DFT results

With rev-vdW-DF2, we obtain for half-Heusler titanium nickel tin in F-43m ((001) biaxial strain, ε = +1.5%) a strain-induced change in total energy of 5.793 meV per atom and a mean in-plane stress (negative in compression) of 3.435 GPa. With EAM (force field), we obtain for trigonal Au₂Cu in P-3m1 ((0001) biaxial strain, ε = +0.75%) a strain-induced change in total energy of 1.238 meV per atom and a mean in-plane stress (negative in compression) of 1.732 GPa. With PBEsol, we obtain for monoclinic HfWO₅ in Pm ((010) biaxial strain, ε = -2%) a strain-induced change in total energy of 15.80 meV per atom, a mean in-plane stress (negative in compression) of -8.938 GPa and a near-Fermi-level density of states (DOS, window half-width ≈ 0.2 eV) of 0.062 states/eV per atom. Calculations on orthorhombic In₂GaBi₃ in C222 ((100) biaxial strain, ε = -0.8%) with PBEsol (remark: doubtful) yield a strain-induced change in total energy of 0.839 meV per atom. Calculations on NaLiCo2O4 in Pmm2 (-2.4% uniaxial strain along [001]) with PET-OMAD-S (machine-learned potential) yield a strain-induced change in total energy of 0.920 meV per atom and a σ_uniaxial (tensile > 0) of -1.109 GPa. Calculations on cubic ordered CdTe₀.₇₅Se₀.₂₅ in P-43m ((111) in-plane biaxial strain of +3%, no out-of-plane cell relaxation) with PET-OMAD-S (machine-learned potential) yield a strain-induced change in total energy of 16.92 meV per atom and a mean in-plane stress (negative in compression) of 2.581 GPa. Calculations on orthorhombic TiTa₂Si₆ in C222 (uniaxially strained by +1.6% along [100], zero transverse strain) with PET-MAD-S 1.6 (machine-learned potential) yield a strain-induced change in total energy of 3.303 meV per atom and a σ_uniaxial (tensile > 0) of 4.693 GPa. With PBEsol, we obtain for monoclinic CuGaW₂O₈ in P2 (-3.6% axial strain in the [001] direction) a strain-induced change in total energy of 9.708 meV per atom and a σ_uniaxial (tensile > 0) of -8.030 GPa. With PBEsol, we obtain for tetragonal ordered Zr₀.₇₅Hf₀.₂₅O₂ in P-4m2 ((110) biaxial strain, ε = +3%) a strain-induced change in total energy of 23.45 meV per atom and a mean in-plane stress (negative in compression) of 10.62 GPa. With PET-OMat-S (machine-learned potential), we obtain for a nanosheet of ordered As₂S₁.₅Se₁.₅ (in-plane ε_xx = ε_yy = -1%) a strain-induced change in total energy of 0.871 meV per atom and an average in-plane stress (tensile positive) of -0.404 N/m. With SevenNet-l3i5 (machine-learned potential), we obtain for Ruddlesden-Popper Sr₂MoO₄ ((100) biaxial strain, ε = -0.8%) a strain-induced change in total energy of 1.362 meV per atom and a mean in-plane stress (negative in compression) of -1.798 GPa. Calculations on tetragonal ordered Cd₀.₅Hg₀.₅Te in P-4m2 ((100) biaxial strain, ε = +1%) with Stillinger-Weber (force field) yield a strain-induced change in total energy of 1.480 meV per atom and a mean in-plane stress (negative in compression) of 0.698 GPa. With MACE-MPA-0+D3(BJ) (machine-learned potential), we obtain for orthorhombic barium indate (+0.5% axial strain in the [001] direction) a strain-induced change in total energy of 0.154 meV per atom and a σ_uniaxial (tensile > 0) of 0.565 GPa. With LDA, we obtain for B2 cesium bromide ((110) biaxial strain, ε = +2.4%) a strain-induced change in total energy of 5.027 meV per atom and a mean in-plane stress (negative in compression) of 0.869 GPa. Calculations on orthorhombic SrTiNi₂Zn in Amm2 ((001) in-plane biaxial strain of +2%, no out-of-plane cell relaxation) with PET-OMat-S (machine-learned potential) yield a strain-induced change in total energy of 4.959 meV per atom and a mean in-plane stress (negative in compression) of 1.977 GPa. With PET-OMat-S (machine-learned potential), we obtain for trigonal Ga₃NPAs in P3m1 ((11-20) biaxial strain, ε = +1.2%) a strain-induced change in total energy of 2.681 meV per atom and a mean in-plane stress (negative in compression) of 1.871 GPa.